Calculated properties

Q: What does LDA give for BiSbTe3 (Cm) (remark: doubtful: it includes the strain energy of another functional's geometry)?
A: The mixing enthalpy with respect to R3m Bi2Te3 and R3m Sb2Te3 is 1.466 meV per atom.